Calculated properties

C$_{10}$H$_{4}$Cl$_{2}$N$_{2}$S (P-1); r²SCAN+rVV10 shifted to the HSE06 gap; refractive index at 589 nm (along a) 1.64; refractive index at 589 nm (at 13° from c) 2.28; refractive index at 589 nm (nearly perpendicular to the ac plane) 3.72
PdCuBiTe$_{3}$ (P2$_{1}$2$_{1}$2$_{1}$); r²SCAN+rVV10 shifted to the HSE06 gap; refractive index at 589 nm (along a) 4.25; refractive index at 589 nm (along b) 4.04; refractive index at 589 nm (along c) 3.98
MgCr2O6 (C2/m); r²SCAN+U shifted to the HSE06 gap; refractive index at 589 nm (at 5° from c) 2.15; refractive index at 589 nm (nearly perpendicular to the bc plane) 2.33; refractive index at 589 nm (along b) 2.34
Ba$_{4}$KCl$_{10}$ (C2/m); r²SCAN+rVV10 shifted to the HSE06 gap; refractive index at 589 nm (along b) 1.71; refractive index at 589 nm (at 42° from c) 1.71; refractive index at 589 nm (at 38° from a) 5.35
Er$_{5}$O$_{10}$Se$_{2}$Cl$_{3}$ (C2/m); r²SCAN shifted to the HSE06 gap; refractive index at 589 nm (at 27° from c) 1.87; refractive index at 589 nm (along b) 1.93; refractive index at 589 nm (at 28° from a) 1.98
BiCa$_{2}$BaAs (P4mm); r²SCAN+rVV10 shifted to the HSE06 gap; refractive index at 589 nm (across c) 3.56; refractive index at 589 nm (along c) 3.47
Ti2I5Br (No. 38); r²SCAN+U+rVV10 shifted to the HSE06 gap; refractive index at 589 nm (along a) 2.71; refractive index at 589 nm (along b) 2.47; refractive index at 589 nm (along c) 2.42
CsHgScF6 (P312); r²SCAN shifted to the HSE06 gap; refractive index at 589 nm (across c) 1.49; refractive index at 589 nm (along c) 1.46
C19H11Br2NO (P-1); r²SCAN+rVV10 shifted to the HSE06 gap; refractive index at 589 nm (at 30° from a) 1.66; refractive index at 589 nm (at 32° from b) 2.07; refractive index at 589 nm (at 59° from c) 2.18
CsSr2PaS5 (Immm); r²SCAN+rVV10 shifted to the HSE06 gap; refractive index at 589 nm (along a) 2.36; refractive index at 589 nm (along b) 2.32; refractive index at 589 nm (along c) 2.42
C6H9ClCuN2O4 (P-1); r²SCAN+rVV10 shifted to the HSE06 gap; refractive index at 589 nm (at 34° from a) 1.55; refractive index at 589 nm (at 14° from b) 1.83; refractive index at 589 nm (at 49° from c) 1.92
PrSbO$_{4}$ (P2$_{1}$/c); r²SCAN shifted to the HSE06 gap; refractive index at 589 nm (along b) 1.90; refractive index at 589 nm (at 6° from a) 1.92; refractive index at 589 nm (nearly perpendicular to the ab plane) 1.95